Crystal	Case	Functional	Remark	Result
P vacancy with added F near the interface of pseudomorphic In0.5Ga0.5As on InP(001)	2.3 Å from interface 1 on the InP side	HSE06	one site in one model; one charge is only metastable; includes a wider rearrangement of the stack; its depth differs with its charge; this method missed its lab check	transition level above valence band of In0.5Ga0.5As (0/-1) 1.27 eV; transition level above valence band of In0.5Ga0.5As (0/-2) 1.18 eV; transition level above valence band of In0.5Ga0.5As (-1/-2) 1.10 eV
an In vacancy near the interface of Al2O3 on cation-terminated In0.5Ga0.5As(001)	9.3 Å into the In0.5Ga0.5As from interface 2, the lower cation-terminated (001) face of In0.5Ga0.5As against Al2O3, at a site bonded to 4 As	TASK	one site in one model; one charge is only metastable; the defect moves or rebonds away from this site; the same calculation in HSE06 missed its lab check	transition level above valence band of In0.5Ga0.5As (+3/+1) -0.16 eV; transition level above valence band of In0.5Ga0.5As (+2/+1) -0.45 eV